formula; symmetry; case; method; remark; result
Ti; P63/mmc; interstitial H, most stable site, H next to 6 Ti; r2SCAN; -; "H vibrational energy ħω (lowest of three modes, frozen host lattice) 114 meV; H LVM energy (middle of 3 modes, fixed host) 114 meV; highest vibrational mode energy ħω of H (host atoms fixed) 125 meV"
NbC; Fm3̄m, No. 225; hydrogen trapped by the niobium vacancy, H adjacent to 1 C; r2SCAN; -; "H vibrational energy ħω (lowest of three modes, frozen host lattice) 66 meV; H LVM energy (middle of 3 modes, fixed host) 66 meV; highest vibrational mode energy ħω of H (host atoms fixed) 357 meV"
ScAl; Pm3̄m, No. 221; interstitial H, most stable position, H coordination: 2 Al + 4 Sc; r2SCAN; -; "H vibrational energy ħω (lowest of three modes, frozen host lattice) 84 meV; H LVM energy (middle of 3 modes, fixed host) 84 meV; highest vibrational mode energy ħω of H (host atoms fixed) 116 meV"
RuO₂; P4₂/mnm, No. 136; H interstitial migration, H in 1-fold O coordination at the rate-determining saddle point for three-dimensional diffusion; r2SCAN; run without spin, though r2SCAN would give the crystal moments; "vibrational quantum of H for the lower of two modes orthogonal to the reaction coordinate (rigid host) 174 meV; ħω of H (stiffer of two modes perpendicular to the path, fixed host) 361 meV"
Mo₂C; Pbcn, No. 60; interstitial H, most stable position, H coordination: 6 Mo + 2 C; r2SCAN; -; "H vibrational energy ħω (lowest of three modes, frozen host lattice) 69 meV; H LVM energy (middle of 3 modes, fixed host) 77 meV; highest vibrational mode energy ħω of H (host atoms fixed) 136 meV"
PtAl₂; Fm3̄m, No. 225; hydrogen trapped by the aluminum vacancy, 1 Pt and 1 Al around the hydrogen atom; r2SCAN; -; "H vibrational energy ħω (lowest of three modes, frozen host lattice) 48 meV; H LVM energy (middle of 3 modes, fixed host) 104 meV; highest vibrational mode energy ħω of H (host atoms fixed) 154 meV"
TaC; Fm3̄m, No. 225; H interstitial migration, at the top of the highest barrier on the 3D diffusion pathway, 1 C and 3 Ta neighboring H; r2SCAN; -; "vibrational quantum of H for the lower of two modes orthogonal to the reaction coordinate (rigid host) 162 meV; ħω of H (stiffer of two modes perpendicular to the path, fixed host) 162 meV"
TaN; P-62m; H migration by the interstitial mechanism, at the highest saddle for diffusion along [001], H next to 1 N; r2SCAN; -; "vibrational quantum of H for the lower of two modes orthogonal to the reaction coordinate (rigid host) 116 meV; ħω of H (stiffer of two modes perpendicular to the path, fixed host) 309 meV"
Ti₂AlC; P6₃/mmc, No. 194; hydrogen trapped by the carbon vacancy, H adjacent to 6 Ti; r2SCAN; -; "H vibrational energy ħω (lowest of three modes, frozen host lattice) 84 meV; H LVM energy (middle of 3 modes, fixed host) 108 meV; highest vibrational mode energy ħω of H (host atoms fixed) 108 meV"
Pd; Fm-3m; H trapped at a vacancy, H next to 3 Pd; r2SCAN; run without spin, though r2SCAN would give the crystal moments; "H vibrational energy ħω (lowest of three modes, frozen host lattice) 111 meV; H LVM energy (middle of 3 modes, fixed host) 111 meV; highest vibrational mode energy ħω of H (host atoms fixed) 120 meV"